crystal, symmetry, case, method, remark, result
monoclinic CoRhAs2 (cobalt rhodium arsenide), #11, "(010) surface plane, 5.3 Å film", GGA-PBEsol, doubtful, density of states within about 0.2 eV of the Fermi level 0.755 states/eV per atom
rhombohedral La2PTe, #160, -, GGA-PBEsol, -, energy of formation -1.61 eV/atom
tetragonal Nb2VSi2 (niobium vanadium silicide), #127, "(101) surface plane, 12.4 Å film", rev-vdW-DF2, doubtful: it includes the strain energy of another functional's geometry, surface energy 2.68 J/m2
orthorhombic CuC2N3, #63, "cobalt substituting for copper (CoCu), 1 in 8", r²SCAN+rVV10, -, calculated widest gap near the Fermi level 1.234 eV; calculated gap between filled and empty levels 1.234 eV